the reaction CHCHCHCHCH* → CHCHCHCHC* + H* on Co(0001) by RPBE//rev-vdW-DF2 (remark: not checked against measurements) → reaction energy (each species adsorbed separately) -0.18 eV